DFT results

- Na6CaPdSc2O8 (space group #2): r²SCAN+rVV10 theoretical band gap 2.26 eV
- Ag2MgSiTe4 (space group I-4): r²SCAN+rVV10 ΔEf -0.31 eV/atom